Calculated properties

r2SCAN+rVV10 run on methylated a-SiO2 (SiOCH model) with 2.8 Si-CH3 and 1.4 OH per nm², reaction O-H* + EtI → O-C2H5* + HI (EtI = iodoethane), 1.45 nm² surface unit cell (remark: one patch of a glass that a learned potential made; the slab may have a lower form) finished: Bader charge of the reacting O atom at the transition state = -1.42 e, Bader charge of the reacting H atom at the transition state = 0.60 e, Bader charge of the reacting C atom at the transition state = 0.05 e, Bader charge of the reacting I atom at the transition state = -0.57 e